Computed values

crystal & space group & case & method & remark & result \\
\hline
ZrC & Fm-3m & Y diffusion by exchange with a vacancy, Zr-substitutional, in a pair with V_Zr, rich limits at Δμi = 0 or zero vacancy formation energy, whichever is reached first, without other compounds & DFT-r2SCAN & this method missed its lab check; a lower path may be missing; diffusion in real samples may be far faster & activation energy of diffusion with equilibrium vacancies (Zr-rich) 11.62 eV; activation energy of diffusion with equilibrium vacancies (C-rich) 10.48 eV \\
Ti2AlN & P63/mmc & Fe diffusion by exchange with a vacancy, Al-site substitutional–vacancy pair, vacancy also on the Al site & RPBE on r2SCAN geometries & the same calculation in r2SCAN missed its lab check; diffusion in real samples may be far faster & activation energy of diffusion with equilibrium vacancies (against bulk Al) 3.74 eV \\
TaN & P-62m & In diffusion by exchange with a vacancy, Ta-substitutional, in a pair with V_Ta, rich limits at Δμi = 0 or zero vacancy formation energy, whichever is reached first, without other compounds & DFT-r2SCAN & this method missed its lab check; may not be converged with the cell's size; diffusion in real samples may be far faster & activation energy of diffusion with equilibrium vacancies (Ta-rich) 7.35 eV; activation energy of diffusion with equilibrium vacancies (N-rich) 4.65 eV \\
ScAl & Pm-3m & Na diffusion by exchange with a vacancy, Sc-substitutional, in a pair with V_Sc, rich limits at Δμi = 0 or zero vacancy formation energy, whichever is reached first, without other compounds & PBEsol on r2SCAN geometries & the same calculation in r2SCAN missed its lab check; the whole cell distorts, so it may depend on the cell's size; an upper bound; diffusion in real samples may be far faster & activation energy of diffusion with equilibrium vacancies (Sc-rich) 3.02 eV; activation energy of diffusion with equilibrium vacancies (Al-rich) 2.08 eV \\
ZrB2 & P6/mmm & Ti diffusion by exchange with a vacancy, Zr-substitutional, in a pair with V_Zr, rich limits at Δμi = 0 or zero vacancy formation energy, whichever is reached first, without other compounds & PBEsol on r2SCAN geometries & the same calculation in r2SCAN missed its lab check; may not be converged with the cell's size; diffusion in real samples may be far faster & activation energy of diffusion with equilibrium vacancies (Zr-rich) 11.63 eV; activation energy of diffusion with equilibrium vacancies (B-rich) 8.39 eV \\
IrO2 & P42/mnm & Ca diffusion by exchange with a vacancy, Ir-substitutional, in a pair with V_Ir, rich limits at Δμi = 0 or zero vacancy formation energy, whichever is reached first, without other compounds & optB86b-vdW on r2SCAN geometries & the same calculation in r2SCAN missed its lab check; a structure wasn't relaxed in its final electronic state; diffusion in real samples may be far faster & activation energy of diffusion with equilibrium vacancies (Ir-rich) 7.44 eV; activation energy of diffusion with equilibrium vacancies (O-rich) 4.60 eV \\
Ti3SiC2 & P63/mmc & Fe diffusion by exchange with a vacancy, Si-site substitutional–vacancy pair, vacancy also on the Si site & RPBE on r2SCAN geometries & the same calculation in r2SCAN missed its lab check; a lower path may be missing; diffusion in real samples may be far faster & activation energy of diffusion with equilibrium vacancies (against bulk Si) 2.77 eV \\
RuAl & Pm-3m & Ga migration by the vacancy mechanism, on Ru's site, paired with a vacancy of Ru, rich limits set by the pure elements or spontaneous vacancies, ignoring other compounds & optB86b-vdW on r2SCAN geometries & the same calculation in r2SCAN missed its lab check; an upper bound; diffusion in real samples may be far faster & activation energy of diffusion with equilibrium vacancies (Ru-rich) 3.80 eV; activation energy of diffusion with equilibrium vacancies (Al-rich) 2.54 eV \\
CoSi2 & Fm-3m & Hf migration by the vacancy mechanism, starting from Hf on Co's site and a vacancy of Co, whose lowest pair has Hf moved to Si's site, rich limits set by the pure elements or spontaneous vacancies, ignoring other compounds & DFT-r2SCAN & this method missed its lab check; a structure wasn't relaxed in its final electronic state; an upper bound; diffusion in real samples may be far faster & activation energy of diffusion with equilibrium vacancies (Co-rich) 3.72 eV; activation energy of diffusion with equilibrium vacancies (Si-rich) 2.49 eV \\
TaSi2 & P6222 & Pd diffusion by exchange with a vacancy, Si-substitutional, in a pair with V_Si, rich limits at Δμi = 0 or zero vacancy formation energy, whichever is reached first, without other compounds & RPBE on r2SCAN geometries & the same calculation in r2SCAN missed its lab check; diffusion in real samples may be far faster & activation energy of diffusion with equilibrium vacancies (Ta-rich) 1.88 eV; activation energy of diffusion with equilibrium vacancies (Si-rich) 2.55 eV \\
Mo2C & Pbcn & Zr diffusion by exchange with a vacancy, substituting for Mo, with an Mo vacancy partner, cell setting a < c < b, rich conditions bounded by the elemental phases or by spontaneous vacancy formation, other compounds neglected & DFT-r2SCAN & this method missed its lab check; diffusion in real samples may be far faster & activation energy of diffusion with equilibrium vacancies (Mo-rich) 5.07 eV; activation energy of diffusion with equilibrium vacancies (C-rich) 4.81 eV \\
HfC & Fm-3m & Pd migration by the vacancy mechanism, on Hf's site, paired with a vacancy of Hf, rich limits set by the pure elements or spontaneous vacancies, ignoring other compounds & RPBE on r2SCAN geometries & the same calculation in r2SCAN missed its lab check; a lower path may be missing; diffusion in real samples may be far faster & activation energy of diffusion with equilibrium vacancies (Hf-rich) 10.57 eV; activation energy of diffusion with equilibrium vacancies (C-rich) 9.45 eV \\
V2N & P-31m & Os diffusion by exchange with a vacancy, at a V lattice site with a paired V vacancy, rich limits bounded by the pure elements or by spontaneously forming vacancies, no competing compounds included & optB86b-vdW on r2SCAN geometries & the same calculation in r2SCAN missed its lab check; diffusion in real samples may be far faster & activation energy of diffusion with equilibrium vacancies (V-rich) 5.28 eV; activation energy of diffusion with equilibrium vacancies (N-rich) 3.64 eV \\
MoP & P-6m2 & Hf diffusion by exchange with a vacancy, Mo-substitutional, in a pair with V_Mo, rich limits at Δμi = 0 or zero vacancy formation energy, whichever is reached first, without other compounds & PBEsol on r2SCAN geometries & the same calculation in r2SCAN missed its lab check; a structure wasn't relaxed in its final electronic state; a saddle isn't fully relaxed; diffusion in real samples may be far faster & activation energy of diffusion with equilibrium vacancies (Mo-rich) 6.53 eV; activation energy of diffusion with equilibrium vacancies (P-rich) 5.01 eV \\
TiC & Fm-3m & Fe diffusion by exchange with a vacancy, Ti-substitutional, in a pair with V_Ti, rich limits at Δμi = 0 or zero vacancy formation energy, whichever is reached first, without other compounds & optB86b-vdW on r2SCAN geometries & the same calculation in r2SCAN missed its lab check; an upper bound; a lower path may be missing; diffusion in real samples may be far faster & activation energy of diffusion with equilibrium vacancies (Ti-rich) 10.58 eV; activation energy of diffusion with equilibrium vacancies (C-rich) 9.72 eV \\
HfN & Fm-3m & Bi diffusion by exchange with a vacancy, Hf-substitutional, in a pair with V_Hf, rich limits at Δμi = 0 or zero vacancy formation energy, whichever is reached first, without other compounds & optB86b-vdW on r2SCAN geometries & the same calculation in r2SCAN missed its lab check; diffusion in real samples may be far faster & activation energy of diffusion with equilibrium vacancies (Hf-rich) 5.98 eV; activation energy of diffusion with equilibrium vacancies (N-rich) 4.32 eV \\
RuTi & Pm-3m & Zn migration by the vacancy mechanism, on Ru's site, paired with a vacancy of Ru, rich limits set by the pure elements or spontaneous vacancies, ignoring other compounds & PBEsol on r2SCAN geometries & the same calculation in r2SCAN missed its lab check; an upper bound; diffusion in real samples may be far faster & activation energy of diffusion with equilibrium vacancies (Ru-rich) 6.75 eV; activation energy of diffusion with equilibrium vacancies (Ti-rich) 5.24 eV \\
Ru2Al3 & I4/mmm & Au diffusion by exchange with a vacancy, initial Au substitution on the Al sublattice with an Al vacancy, most stable pair places Au on a Ru site, chemical-potential bounds set by the pure elements or zero vacancy formation energy, no other compounds considered & PBEsol on r2SCAN geometries & the same calculation in r2SCAN missed its lab check; an upper bound; diffusion in real samples may be far faster & activation energy of diffusion with equilibrium vacancies (Ru-rich) 2.81 eV; activation energy of diffusion with equilibrium vacancies (Al-rich) 3.92 eV \\
Hf & P63/mmc & Be diffusion by exchange with a vacancy, Hf-site substitutional–vacancy pair, vacancy also on the Hf site & optB86b-vdW on r2SCAN geometries & the same calculation in r2SCAN missed its lab check on differences between solutes & activation energy of diffusion with equilibrium vacancies 3.15 eV; activation energy of diffusion at a fixed vacancy concentration 0.82 eV \\
Ni2Al3 & P-3m1 & Co diffusion by exchange with a vacancy, Ni-substitutional, in a pair with V_Ni, rich limits at Δμi = 0 or zero vacancy formation energy, whichever is reached first, without other compounds & DFT-r2SCAN & this method missed its lab check; diffusion in real samples may be far faster & activation energy of diffusion with equilibrium vacancies (Ni-rich) 4.73 eV; activation energy of diffusion with equilibrium vacancies (Al-rich) 3.13 eV \\
Re & P63/mmc & Li diffusion by exchange with a vacancy, Re-site substitutional–vacancy pair, vacancy also on the Re site & optB86b-vdW on r2SCAN geometries & the same calculation in r2SCAN missed its lab check on differences between solutes & activation energy of diffusion with equilibrium vacancies 4.85 eV; activation energy of diffusion at a fixed vacancy concentration 1.52 eV \\
TiN & Fm-3m & In migration by the vacancy mechanism, on N's site, paired with a vacancy of N, rich limits set by the pure elements or spontaneous vacancies, ignoring other compounds & PBEsol on r2SCAN geometries & the same calculation in r2SCAN missed its lab check; an upper bound; diffusion in real samples may be far faster & activation energy of diffusion with equilibrium vacancies (Ti-rich) 3.01 eV; activation energy of diffusion with equilibrium vacancies (N-rich) 5.55 eV \\
V2AlC & P63/mmc & W diffusion by exchange with a vacancy, Al-site substitutional–vacancy pair, vacancy also on the Al site & PBEsol on r2SCAN geometries & the same calculation in r2SCAN missed its lab check; diffusion in real samples may be far faster & activation energy of diffusion with equilibrium vacancies (against bulk Al) 4.34 eV \\
TiSi & Pnma & Sn migration by the vacancy mechanism, on Si's site, paired with a vacancy of Si, axes b < c < a, rich limits set by the pure elements or spontaneous vacancies, ignoring other compounds & RPBE on r2SCAN geometries & the same calculation in r2SCAN missed its lab check; diffusion in real samples may be far faster & activation energy of diffusion with equilibrium vacancies (Ti-rich) 3.83 eV; activation energy of diffusion with equilibrium vacancies (Si-rich) 5.31 eV \\